crystal, symmetry, theory, shear modulus of elasticity [GPa], modulus of elasticity in tension [GPa]
Tl3TaTe4 (thallium tantalum telluride), I-43m, r2SCAN meta-GGA, 7, 18
Ba3SrO4 (barium strontium oxide), Pm-3m, r2SCAN meta-GGA, 41, 105
RuTe8S7O32, P1, r2SCAN meta-GGA, 16, 40
La4Ru2Cl (lanthanum ruthenium chloride), R-3m, r²SCAN+rVV10, 15, 41